Task: estimate the r2SCAN+rVV10 on rescaled r2SCAN geometries result for a Hᵢ center in Ag in Fm-3m (P_H₂ = 1 bar, solid solution only, compounds not considered).
Answer: log10 of the solubility in H atoms per host atom (100 °C) -10.9, log10 of the solubility in H atoms per host atom (400 °C) -7.2 and log10 of the solubility in H atoms per host atom (800 °C) -5.4